Q: What does r²SCAN give for LiBF4 (space group I-42m)?
A: The density is 2.52 g/cm^3 and the cohesive energy E$_c$ is 5.03 eV atom⁻¹.
Experimentally, LiBF4 (orthorhombic) has a density of 1.967 g/cm³.

Q: What does HSE06 give for K1 O4 Sr1 Ta1 (space group P4/nmm)?
A: The calculated direct gap E$_g$^dir is 3.84 eV and the calculated energy gap including spin-orbit interaction is 3.56 eV.

Task: estimate the HSE06 result for As1 O4 Sb1 (space group P2$_1$/m).
Answer: calculated direct gap E$_g$^dir 4.93 eV

Task: estimate the HSE06 result for Ac1 O6 Rb1 Zr2 (space group Pmn2$_1$).
Answer: calculated bandgap energy 4.97 eV

Q: What does PBEsol give for Ba1 P2 Pd2 (space group P4/mmm)?
A: The density is 6.87 g/cm^3 and the Fermi-level density of states is 0.27 per eV per atom.

Task: estimate the r²SCAN, averaged at 300 K result for O3 Po1 Ra1 (space group R3c).
Answer: average effective mass of holes 0.60 m_e

Task: estimate the r²SCAN result for La2 O2 Se1 (space group P$\bar{3}$m1).
Answer: density 6.20 g/cm^3, E$_{hull}$ (compound itself excluded from the hull) -117 meV per atom and cohesive energy E$_c$ 6.61 eV atom⁻¹

Task: estimate the r²SCAN result for Ge1 O4 Ti1 (space group P2/c).
Answer: static dielectric constant κ 32.0